DFT results

transition-state theory on optB88-vdW//r2SCAN+rVV10 gives the reaction Mo(NtBu)2(NMe2)2 → Mo(NtBu)2(NMe2)* + NMe2* (Mo(NtBu)2(NMe2)2 = bis(tert-butylimido)bis(dimethylamido)molybdenum) at a full inhibitor layer of 3-hexyne (bound by hexyne → C6H9* + ½ H2; 2.8 per nm²), less one molecule per cell, on clean (100)-oriented TiN surface (at a gas pressure of 10 Pa, in a 1.78 nm² simulation cell) (remark: not checked against measurements; a product has no bond to the surface, and might desorb; from a constrained structure, not a true saddle; the product can fall back, so it assumes a further step that takes 1 s; with estimated vibrations) a log10 of the site-normalised net rate (s⁻¹) at 150 °C, parallel reactions not considered of -12.9, a log10 of the site-normalised net rate (s⁻¹) at 250 °C, parallel reactions not considered of -14.1 and a log10 of the site-normalised net rate (s⁻¹) at 350 °C, parallel reactions not considered of -14.9.
r²SCAN gives a Zn atom (bonded to 5 O; 3.80 Å from the defect) at an O vacancy holding one H (charge +1; as H on metal; the missing O was bonded to 1 Ga and 3 Zn; nearest metals Ga at 1.9 Å, Zn at 2.1 Å, Zn at 2.7 Å, Zn at 3.3 Å and Zn at 3.4 Å) in a-InGaZnO4 at a low density of 5.53 g/cm³ (remark: not checked against measurements; a learned potential made the glass; without the cell's charged background, about 0.2 eV higher per unit of positive charge; with the core hole its sign may differ) an initial-state Zn 1s binding energy relative to the average for zinc in the defect-free film of -0.24 eV and a defect-induced initial-state shift in the Zn 1s binding energy of the same atom of 0.05 eV.
HSE06 gives Os on Si's site in α-quartz SiO2 [P3221] (net spin 0 μB at charge 0 and 1 μB at charge -1, in a metastable form at charge -1) (remark: the spin is unsure; a lower electronic state was found; such energies were too low in their lab check) a vertical photoluminescence energy for electron capture at charge 0 of 0.96 eV, a vertical optical transition energy for electron ionization at q = -1 of 4.43 eV, a classical (Franck-Condon) emission energy for radiative hole capture at charge -1 of 3.39 eV and an E_abs for hole photoemission to the valence band from q = 0 (vertical) of 6.86 eV.
rev-vdW-DF2 gives the Mo_4 cluster on fluorinated α-Al2O3(0001) (15.3 bridging F/nm²) (no reaction with the surface) (remark: the same calculation in r2SCAN+rVV10 missed its lab check; the flat form isn't level) an energy of the heaped or upright form less the flat-lying form of -0.37 eV.
r2SCAN+rVV10 predicts that Pca2₁ HfO2 ((011) film under -3% biaxial strain, lowest of the unconstrained polarization-reversal paths found, 32 f.u. reversed) has a volume per cation site at the transition state of 32.12 Å^3 and a theoretical bandgap energy (at the transition state) of 4.96 eV.
r²SCAN predicts that interfacial Al in the Rh(111)/N-TiN(111) coincidence interface (N-terminated TiN) (A = 1.00 nm² per solute, coincidence lattice of 16:13 surface meshes, azimuthal rotation 13.9°, TiN strained by -0.4% and -0.4%) (remark: this method missed its lab check; an idealized interface, with no sites tried inside the TiN; the host has moments that may be an artifact) has a Rice-Wang strengthening energy per solute atom (positive = strengthening, negative = embrittling), solute remaining on the Rh surface of -0.08 eV and a change in work of separation per unit area (solute on the Rh fracture surface) of -0.01 J m⁻².
PBE0-D3(BJ) predicts that gaseous SiMe3(tBu) has a shortest centre–ligand Si–C bond length of 1.877 Å, a max. Si-C bond length (central atom to ligand) of 1.906 Å, an intrinsic atomic orbital charge on the central Si of 1.15 e and a q_Bader(Si), central atom of 2.82 e.
r²SCAN gives migration of the Cl interstitial in sinoite (Si2N2O) (path: the lowest for long-range travel along one line, charge -1) (remark: not checked against measurements) an energy barrier to migration with the cell volume changed hydrostatically by -1.5% of 0.636 eV, an energy barrier to migration with the cell volume changed hydrostatically by +1.5% of 0.582 eV, a migration barrier Em (ε_biaxial = -2%, (001) plane) of 0.873 eV, a migration barrier Em (ε_biaxial = +2%, (001) plane) of 0.433 eV, a diffusion barrier under uniaxial [100] loading, strain -1% of 0.632 eV and a diffusion barrier under uniaxial [100] loading, strain +1% of 0.588 eV.